Simulation summary

| formula | space group | system | method | result |
|---|---|---|---|---|
| lithium tantalate (LiTaO3) | Pnma | (001) facet, terminated by O (out of 3 O), with a half-occupied layer of Li, Ta, 3 O, 2 O (out of 3 O) and Ta beneath, from the bulk band edges | r²SCAN | ionisation energy 8.80 eV |
| Gd6IrO12 | R-3 | (10-11) surface, ending in O over O and Gd, from the bulk band edges | r²SCAN | electron affinity 4.79 eV |
| HP-clinoenstatite magnesium metasilicate (110) | - | O-terminated, with Mg beneath | r²SCAN | occupied surface-state level above the bulk VBM 0.46 eV; offset of the empty surface band minimum below the bulk CBM 0.17 eV; isotropic surface stress f (tensile positive) 1.6 N/m |
| SmAu2Al2 | P4/nmm | (001) surface, ending in Al over 2 Au | r²SCAN | workfunction 4.14 eV |
| MgCd4Te5 | I-4m2 | Fe_Mg center, defect formation energy minimized over growth conditions | r²SCAN+rVV10 with HSE06 band edges | midgap formation energy 0.51 eV |
| Nb3P (100) | P4_2/n | Nb-terminated, with P beneath | r²SCAN | surface energy γ 2.48 J/m^2 |
| silver metaborate (AgBO2) | Cc | Si_B center | r²SCAN with HSE06 band edges | unpaired electron count at charge +1 0.00; unpaired electron count at charge 0 1; unpaired electron count at charge -1 0.00 |
| YFe2Ge2 (001) | I4/mmm | terminated by a half-occupied layer of Y, with Ge beneath | r²SCAN | Δz of surface Y (positive away from the slab center) -0.35 Å |